Calculated properties

* CH2CCHC(ads) → CHCCHC(ads) + H(ads) on the Ru(10-11) surface: r2SCAN+rVV10//rev-vdW-DF2 (remark: not checked against measurements) ΔE of reaction with adsorbates at infinite separation -0.47 eV